First-principles data

| crystal | space group | system | method | remark | γ_surf [J m-2] |
|---|---|---|---|---|---|
| Pt4Co | I4/m | (110) surface plane, slab thickness = 4.3 Å | DFT (r2SCAN) | doubtful: it includes the strain energy of another functional's geometry | 2.3 |
| WYN3 | Pmc2_1 | (010) surface plane, slab thickness = 17.7 Å | DFT (LDA) | doubtful: it includes the strain energy of another functional's geometry | 1.3 |
| In2CdGeAs4 | I-42m | (100) surface plane, slab thickness = 6.0 Å | PBEsol+D3 | doubtful: it includes the strain energy of another functional's geometry | 1.0 |
| InPd3 | P6_3/mmc | (0001) surface plane, slab thickness = 20.4 Å | DFT (LDA) | doubtful: it includes the strain energy of another functional's geometry | 1.7 |
| InCaF6 | Fm-3m | (001) surface plane, slab thickness = 17.2 Å | vdW-DF3-opt1 | doubtful: it includes the strain energy of another functional's geometry | 0.3 |
| Cu3Ni4 | I4/mmm | (100) surface plane, slab thickness = 4.9 Å | hybrid DFT (HSE06) | doubtful: it includes the strain energy of another functional's geometry | 1.4 |
| Ni3Ba | P6_3/mmc | (10-10) surface plane, slab thickness = 10.6 Å | PET-OMat-S (machine-learned potential) | - | 1.3 |
| Cu5CoTi6 | Cmm2 | (010) surface plane, slab thickness = 19.4 Å | hybrid DFT (HSE06) | doubtful: it includes the strain energy of another functional's geometry | 1.8 |